{"compound": "Ag5Ba2Ge3", "space_group": "P-4m2, #115", "method": "r2SCAN meta-GGA", "width of the hyperbolic region [eV]": 0.00, "average imaginary part of the interband relative permittivity (800–2500 nm)": 32}
{"compound": "Ba2PdZn6", "space_group": "P-3m1, #164", "method": "r2SCAN meta-GGA", "unscreened Drude ħω_p [eV]": 4.30, "smallest eigenvalue of the unscreened plasma frequency tensor [eV]": 4.14, "lowest plasmon excitation energy [eV]": 10.10, "plasmonic quality factor −ε_1/ε_2 at 633 nm": 0.70, "solar absorptivity of the opaque material [%]": 33, "visible light transmittance of a 10 nm film [%]": 32}
{"compound": "CuIrSr", "space_group": "Imma, #74", "method": "r2SCAN meta-GGA", "volume magnetization μ_0M [T]": 0.071, "spin polarisation at the Fermi level [%]": 18}
{"compound": "Ag2Al2Ba", "space_group": "P4/nmm, #129", "method": "r2SCAN meta-GGA", "real permittivity ε′ at 633 nm": -11, "Im(ε) at 633 nm": 12}
{"compound": "Br3In2Tl", "space_group": "P21/m, #11", "method": "r2SCAN+rVV10", "Bader partial charge averaged over Tl sites [e]": 0.63, "Bader partial charge averaged over In sites [e]": 0.70, "Bader partial charge averaged over Br sites [e]": -0.68}
{"compound": "Ba2CoKO4", "space_group": "I4/mmm, #139", "method": "r2SCAN+U", "absolute value of the nuclear quadrupole coupling constant of barium [MHz]": 23.2, "highest Ba NQR frequency [MHz]": 11.6, "principal component of the electric field gradient at the cobalt site [×10²¹ V/m²]": 18.5, "EFG asymmetry parameter η at the Co site": 0.00, "absolute value of the nuclear quadrupole coupling constant of cobalt [MHz]": 187, "highest Co NQR frequency [MHz]": 40.2}
{"compound": "Li2SeCl6", "space_group": "R-3", "method": "r2SCAN with spin–orbit coupling", "band gap E_g including spin-orbit coupling (r2SCAN) [eV]": 3.10}
{"compound": "In9Pt13", "space_group": "C2/m, #12", "method": "r2SCAN meta-GGA", "bulk resistivity times mean free path along the axis where the product is largest [×10⁻¹⁶ Ω m²]": 33.6}
{"compound": "F6KNa2Tl", "space_group": "R3, #146", "method": "r2SCAN with spin–orbit coupling", "SOC-induced valence-band spin splitting [meV]": 2, "conduction-electron spin splitting [meV]": 0.00}
{"compound": "Cs3GaO3", "space_group": "C2/m, #12", "method": "r2SCAN meta-GGA", "electron density-of-states effective mass [mₑ]": 0.45, "effective density of states for electrons at T = 300 K [cm^-3]": 7.5e+18, "CB1–CB2 separation [eV]": 0.87, "hole eff. mass [mₑ]": 13, "hole density-of-states effective mass [mₑ]": 10, "effective valence band density of states (300 K) [cm^-3]": 8.5e+20}
{"compound": "Y8Sb4AsSe3", "space_group": "R-3m", "method": "r2SCAN+rVV10", "bulk modulus B [GPa]": 74}
{"compound": "LiRbS2Sn", "space_group": "C2/m, #12", "method": "r2SCAN+rVV10", "nearest-neighbour bond length d(Li–S) [Å]": 2.37, "nearest-neighbour bond length d(Sn–S) [Å]": 2.52, "nearest-neighbour bond length d(Rb–S) [Å]": 3.31}
{"compound": "Rh2SnTa", "space_group": "I4/mmm, #139", "method": "r2SCAN meta-GGA", "remark": "metallic, and in good metals electrons carry most of the heat", "bulk/shear modulus ratio": 3.27, "P-wave velocity V_P [km/s]": 4.90, "transverse sound velocity [km/s]": 2.28, "average elastic wave velocity v_m [km/s]": 2.57, "characteristic Debye temperature Θ [K]": 303, "glass limit of κ_lat [W/m·K]": 0.83}
{"compound": "MoNa2O6U", "space_group": "P21/c, #14", "method": "r2SCAN+U", "b-axis hole mass m_h,b [mₑ]": 0.73, "hole effective mass m_h* at 2° from [100] [mₑ]": 0.88, "effective mass of holes at 2° to the ab-plane normal [mₑ]": 34}
{"compound": "LiInThTe3", "space_group": "Cmcm", "method": "r2SCAN+rVV10", "In 5s PDOS per atom integrated over occupied states": 1.9, "occupied In 5s band center relative to the valence band maximum [eV]": -3.24, "In 5p PDOS per atom integrated over occupied states": 1.0, "Th 6d PDOS per atom integrated over occupied states": 2.4, "Th 5f PDOS per atom integrated over occupied states": 0.6, "occupied Th 5f band center relative to the valence band maximum [eV]": -1.33}
{"compound": "Na3O4U", "space_group": "P2/c, #13", "method": "HSE06 hybrid DFT", "calculated E_g (direct) [eV]": 3.73}